Formula, Functional, Result
reaction of adsorbed Ti(CH3)Cl3 with adsorbed AlCl2 to give adsorbed Ti(CH3)Cl2 and adsorbed AlCl3 on Al-terminated γ-TiAl(110), rev-vdW-DF2, breaking Ti-Cl bond distance at the TS 3.20 Å; d(Cl–Al) at the transition state for the incipient bond 2.32 Å; magnitude of the TS imaginary frequency with the slab atoms held fixed 40 1/cm; Bader charge on the adsorbate in the transition state (net) -2.29 e; zero-point energy contribution to the forward activation barrier -0.02 eV
bond-breaking step that turns adsorbed TiHNCl into adsorbed TiHN plus chlorine adatom on N/Ti-terminated TiN(100), rev-vdW-DF2, breaking Ti-Cl bond distance at the TS 3.97 Å; magnitude of the TS imaginary frequency with the slab atoms held fixed 52 1/cm; Bader charge on the adsorbate in the transition state (net) -0.90 e; zero-point energy contribution to the forward activation barrier -0.02 eV